{"formula": "CH3-terminated α-cristobalite SiO2(101) (4.9 Si-CH3/nm²)", "case": "O atom (bonded to C and Si of the surface) of reacted atomic O (turned into CH3O (with CH3 from the slab, on Si)), surface coverage 0.61 nm⁻²", "xc": "PBEsol ΔSCF on r2SCAN+rVV10 geometries", "remark": "its lab check passed, but had no case like this; other products may be lower", "oxygen 1s ionisation energy referred to the adsorbate-free surface's vacuum level after calibration against a single measured line [eV]": 537.34, "O 1s core-level shift with respect to the substrate line [eV]": 0.54}
{"formula": "chlorinated α-Al2O3(0001), with 5.1 terminal Cl and 5.1 bridging OH per nm²", "case": "surface O atom (bonded to 3 Al; 2.8 Å below the surface's top heavy atom; one of 14 alike)", "xc": "HSE06 ΔSCF on r2SCAN+rVV10 geometries", "remark": "its lab check passed, but had no case like this", "O 1s ionization potential (IP, relative to vacuum, aligned to one experimental line) [eV]": 537.72, "O 1s core-level shift with respect to the substrate line [eV]": -0.36}
{"formula": "bare (-111) surface of monoclinic HfO2", "case": "surface O atom (bonded to Hf, and to Cl of the adsorbate; 1.2 Å above the adsorbate-free surface's top heavy atom) beside reacted ClF3 (split into ClF (on O) and 2 × F (on Hf)), surface coverage 0.76 nm⁻²", "xc": "HSE06 ΔSCF on r2SCAN+rVV10 geometries", "remark": "its lab check passed, but had no case like this; other products may be lower; less sure, as electrons probably drifted into a level that the hole pulls down", "oxygen 1s ionisation energy referred to the adsorbate-free surface's vacuum level after calibration against a single measured line [eV]": 538.97, "O 1s core-level shift with respect to the substrate line [eV]": 3.49}